Simulation summary

Q: What does DD-RSH-CAM with spin-orbit coupling give for Cu1 Nb1 O3 in C2/m?
A: The calculated DD-RSH-CAM minimum direct gap minus fundamental gap is 0.04 eV.

Task: estimate the DD-RSH-CAM with spin-orbit coupling result for kesterite-type Cu2MgSnSe4.
Answer: calculated DD-RSH-CAM minimum direct gap minus fundamental gap 0.00 eV

Task: estimate the DD-RSH-CAM with spin-orbit coupling result for La1 S3 Sb1 in P212121.
Answer: calculated DD-RSH-CAM minimum direct gap minus fundamental gap 0.44 eV

Task: estimate the DD-RSH-CAM with spin-orbit coupling result for B2 Cu2 S1 Se3 in C2.
Answer: calculated DD-RSH-CAM minimum direct gap minus fundamental gap 0.00 eV

Task: estimate the DD-RSH-CAM with spin-orbit coupling result for Se1 Te4 Zn5 in I-4.
Answer: calculated DD-RSH-CAM minimum direct gap minus fundamental gap 0.00 eV

Q: What does DD-RSH-CAM with spin-orbit coupling give for sodalite-type Sr4Al6WO16 in I-43m?
A: The calculated DD-RSH-CAM minimum direct gap minus fundamental gap is 0.00 eV.

Q: What does DD-RSH-CAM with spin-orbit coupling give for Cd2 S1 Se2 Zn1 in Cmc21?
A: The calculated DD-RSH-CAM minimum direct gap minus fundamental gap is 0.00 eV.

Q: What does DD-RSH-CAM with spin-orbit coupling give for Ba2 In1 Nb1 O6 in Fm-3m?
A: The calculated DD-RSH-CAM minimum direct gap minus fundamental gap is 0.06 eV.

Q: What does DD-RSH-CAM give for NaSi2N3 in Cmc21?
A: The calculated DD-RSH-CAM minimum direct gap minus fundamental gap is 0.08 eV.

Q: What does DD-RSH-CAM with spin-orbit coupling give for ilmenite-type MgGeO3?
A: The calculated DD-RSH-CAM minimum direct gap minus fundamental gap is 0.10 eV.

Task: estimate the DD-RSH-CAM with spin-orbit coupling result for Ca1 P2 Sr2 in Cmc21.
Answer: calculated DD-RSH-CAM minimum direct gap minus fundamental gap 0.00 eV

Task: estimate the DD-RSH-CAM with spin-orbit coupling result for Ag1 In3 P2 Se2 in P-4m2.
Answer: calculated DD-RSH-CAM minimum direct gap minus fundamental gap 0.00 eV

Q: What does DD-RSH-CAM with spin-orbit coupling give for In2Ti2O7 in Fd-3m?
A: The calculated DD-RSH-CAM minimum direct gap minus fundamental gap is 0.27 eV.

Task: estimate the DD-RSH-CAM result for 14H-SiC in P3m1.
Answer: calculated DD-RSH-CAM minimum direct gap minus fundamental gap 1.22 eV

Task: estimate the DD-RSH-CAM with spin-orbit coupling result for ZnRh2O4 spinel.
Answer: calculated DD-RSH-CAM minimum direct gap minus fundamental gap 0.00 eV

Q: What does DD-RSH-CAM with spin-orbit coupling give for Zr2O(PO4)2 in Cmce?
A: The calculated DD-RSH-CAM minimum direct gap minus fundamental gap is 0.14 eV.

Q: What does DD-RSH-CAM with spin-orbit coupling give for Al1 Hf1 Na4 O12 P1 Si2 in Cc?
A: The calculated DD-RSH-CAM minimum direct gap minus fundamental gap is 0.00 eV.

Q: What does DD-RSH-CAM give for DyBiSe3 in Pnma (remark: 4f levels left out)?
A: The calculated DD-RSH-CAM minimum direct gap minus fundamental gap is 0.02 eV.

Q: What does DD-RSH-CAM with spin-orbit coupling give for Ca4 O9 Ta2 in P-3c1?
A: The calculated DD-RSH-CAM minimum direct gap minus fundamental gap is 0.00 eV.

Task: estimate the DD-RSH-CAM with spin-orbit coupling result for Al1 Hg1 Sb1 Te1 in R3m.
Answer: calculated DD-RSH-CAM minimum direct gap minus fundamental gap 0.00 eV

Q: What does DD-RSH-CAM with spin-orbit coupling give for K1 O7 P2 Y1 in P21/m?
A: The calculated DD-RSH-CAM minimum direct gap minus fundamental gap is 0.00 eV.

Task: estimate the DD-RSH-CAM with spin-orbit coupling result for Ag2 Cd1 Si1 Te4 in I-4.
Answer: calculated DD-RSH-CAM minimum direct gap minus fundamental gap 0.00 eV

Task: estimate the DD-RSH-CAM with spin-orbit coupling result for Ca2 P2 Zn1 in Cmc21.
Answer: calculated DD-RSH-CAM minimum direct gap minus fundamental gap 0.31 eV

Task: estimate the DD-RSH-CAM with spin-orbit coupling result for K3SbS4 in Cmc21.
Answer: calculated DD-RSH-CAM minimum direct gap minus fundamental gap 0.00 eV

Q: What does DD-RSH-CAM with spin-orbit coupling give for Ba2 O7 Sb2 in Imma?
A: The calculated DD-RSH-CAM minimum direct gap minus fundamental gap is 0.36 eV.

Task: estimate the DD-RSH-CAM with spin-orbit coupling result for Ba2 La2 Se5 in Cmcm.
Answer: calculated DD-RSH-CAM minimum direct gap minus fundamental gap 0.18 eV

Task: estimate the DD-RSH-CAM result for K1 O8 V3 in P21/m.
Answer: calculated DD-RSH-CAM minimum direct gap minus fundamental gap 0.18 eV

Task: estimate the DD-RSH-CAM with spin-orbit coupling result for Cu1 O3 Ta1 in C2/m.
Answer: calculated DD-RSH-CAM minimum direct gap minus fundamental gap 0.04 eV

Q: What does DD-RSH-CAM with spin-orbit coupling give for Bi3 Lu1 O6 in R-3?
A: The calculated DD-RSH-CAM minimum direct gap minus fundamental gap is 0.13 eV.

Q: What does DD-RSH-CAM with spin-orbit coupling give for Al1 N3 Si1 Sr1 in P21?
A: The calculated DD-RSH-CAM minimum direct gap minus fundamental gap is 0.15 eV.

Task: estimate the DD-RSH-CAM with spin-orbit coupling result for La2 O7 Zr2 in Fd-3m.
Answer: calculated DD-RSH-CAM minimum direct gap minus fundamental gap 0.01 eV

Q: What does DD-RSH-CAM with spin-orbit coupling give for Ga1 In1 O6 Zn3 in R3m?
A: The calculated DD-RSH-CAM minimum direct gap minus fundamental gap is 0.00 eV.